Calculated properties

At the r2SCAN+U level, ordered Ba<sub>0.75</sub>Sr<sub>0.25</sub>Y<sub>2</sub>CuO<sub>5</sub> (Pm, No. 6) shows a convex hull distance ΔE<sub>hull</sub> of 9 meV atom⁻¹ and a D<sub>calc</sub> of 6.06 g/cm³.
According to r2SCAN+rVV10, TlGeClF<sub>2</sub> (P2<sub>1</sub>/m, No. 11) has a convex hull distance ΔE<sub>hull</sub> of 57 meV atom⁻¹, an E<sub>coh</sub> per atom of 3.70 eV per atom, a D<sub>calc</sub> of 5.35 g/cm³ and a SOC-corrected formation energy of -1.764 eV per atom.